When the (100) surface of Nb2S5 [C2] (7.8 Å film) is calculated with r2SCAN, the surface energy is 0.08 J/m².

We ran revPBE on the (0 1 0) face of BaAl2Si2 [Pnma, no. 62] (t_film = 4.3 Å) (remark: doubtful: it includes the strain energy of another functional's geometry) and found that its surface energy is 0.76 J/m².

When LaSi2NbO8 [I-4m2, no. 119] is calculated with PBE (remark: doubtful: it includes the strain energy of another functional's geometry), the formation energy is -2.72 eV per atom.

When ordered Hf0.5Zr0.5O2 [Pmmn, no. 59] is calculated with HSE06@PBE, the computed smallest direct gap is 6.273 eV.

We ran PBE on KPb [P4/mmm, no. 123] (remark: doubtful: the cell and its end members may not have kept one structure) and found that its energy of mixing from K and Pb in the Fm-3m structure is -56.17 meV/atom.

When neutral Au on the Ni site in NiAu [R-3m, no. 166] (calculated in a cell of 32 atoms) is calculated with PBE, the largest spin moment on one atom is 0.423 μB.

When the (100) surface of RuCoAl [I4mm] (4.3 Å film) is calculated with PBEsol, the net magnetic moment is 0.50 μB per atom.

We ran HSE06@PBE on the (11-20) face of Cs6O2ICl [P-6m2, no. 187] (t_film = 8.1 Å) and found that its computed smallest direct gap is 2.754 eV.

We ran r2SCAN on the (010) surface of NiCu2 [Immm] (3.5 Å film) and found that its work function is 4.87 eV.

When δ-titanium dihydride [Fm-3m, no. 225] is calculated with PBEsol, the density of states within about 0.4 eV of the Fermi level is 0.456 states/eV per atom.

When Ta substituting for Nb in Nb [Im-3m] (1 in 32) is calculated with WC, the density of states within about 0.4 eV of the Fermi level is 1.387 states/eV per atom.

We ran PBE on the (0001) face of beta-tin(IV) nitride (t_film = 8.6 Å) (remark: doubtful: it includes the strain energy of another functional's geometry) and found that its surface energy is 1.52 J/m².

When Hf4AlNbC6 [C2, no. 5] is calculated with r2SCAN (remark: doubtful: it includes the strain energy of another functional's geometry), the energy of mixing from Hf5NbC6 and Al5NbC6 in the C2/m structure is 48.38 meV/atom.

We ran PW91 on Mg6ZnCdO8 [Cm, no. 8] and found that its formation energy is -2.44 eV per atom.

When a neutral S interstitial in Cd5S3Se2 [Cm] (30-atom cell, from the pure elements) is calculated with PBE+D3(BJ) (remark: doubtful: it includes the strain energy of another functional's geometry), the formation energy is 0.92 eV.

When the (010) surface of TaNb2N3 [Amm2] (5.9 Å film) is calculated with r2SCAN, the density of states within about 0.2 eV of the Fermi level is 0.568 states/eV per atom.

We ran PBE on InGa2Al2Sb5 [R3m] and found that its lattice constant a is 4.460 Å, its lattice constant c is 54.63 Å, its density is 4.855 g/cm³, its mean distance to the nearest neighbour is 2.708 Å and its shortest distance between two atoms is 2.687 Å.

When the (1 0 0) face of YTaGa6 [I4mm, no. 107] (t_film = 6.0 Å) is calculated with r2SCAN, the work function is 4.23 eV.

When AgAlTe2 [R-3m] is calculated with PBEsol, the lattice constant a is 4.048 Å and the lattice constant c is 20.12 Å.

When a neutral S vacancy (site 1 of 2) in ordered MgS0.5Se0.5 [R3m, no. 160] (calculated in a cell of 32 atoms) is calculated with r2SCAN, the computed widest gap near the Fermi level is 1.808 eV and the computed gap between filled and empty levels is 1.808 eV.

We ran PET-OMAD-S (machine-learned potential) on GaAlPSb [R3m, no. 160] and found that its shear modulus (Hill average) is 32.27 GPa, its Young's modulus (Hill average) is 82.60 GPa, its elastic constant C11 is 110.8 GPa, its elastic constant C12 is 39.10 GPa, its elastic constant C13 is 35.72 GPa and its elastic constant C33 is 120.1 GPa.

We ran LDA on Zn2SiGeP4 [I-4, no. 82] and found that its volume is 18.7 Å³ per atom.

We ran PBEsol on a neutral B vacancy in wurtzite boron phosphide [P6_3mc, no. 186] (calculated in a cell of 48 atoms) (remark: doubtful: the moment doesn't fit the electron count, so bands are partly filled on this k-mesh) and found that its net spin moment of the cell is 0.703 μB and its largest spin moment on one atom is 0.078 μB.

We ran TPSS on As on the Se site in ordered SnS1.5Se0.5 [Imm2, no. 44] (sublattice concentration 1/4) (remark: doubtful) and found that its net spin moment of the cell is 0.333 μB and its largest spin moment on one atom is 0.080 μB.

When the (11-20) face of NiAs-type chromium monotelluride (t_film = 4.0 Å) is calculated with PBEsol (remark: doubtful), the net magnetic moment is 1.98 μB per atom.

When a two-dimensional structure of ScGe2SbS5 [P3m1, no. 156] (1 ML) is calculated with LDA (remark: doubtful), the electron affinity is 5.67 eV.

We ran rev-vdW-DF2 on Sn4Ge4SSe5Te2 [Pm] and found that its formation energy is -0.30 eV per atom.

When the (1 0 0) face of zirconium silicon telluride (ZrSiTe) [P4/nmm, no. 129] (t_film = 7.4 Å) is calculated with PBEsol, the computed band gap is 0.00 eV.

We ran PBEsol on the (0 1 0) face of tin(II) sulfide (SnS) [Pnma, no. 62] (t_film = 8.1 Å) and found that its mean distance to the nearest neighbour is 2.553 Å, its distance between the film's outermost nuclei is 5.899 Å and its shortest distance between two atoms is 2.509 Å.

When a neutral Pd vacancy (site 1 of 3) in Y3Pd4 [R-3] (28-atom cell, Pd-rich) is calculated with SevenNet-l3i5 (machine-learned potential), the formation energy is 1.44 eV.

When the (10-10) face of 1T-lithium titanium disulfide [P-3m1, no. 164] (t_film = 8.8 Å) is calculated with PBEsol, the surface energy is 0.69 J/m².

We ran r2SCAN on Ge2BiSbTe5 [Cm] and found that its shortest distance between two atoms is 2.736 Å.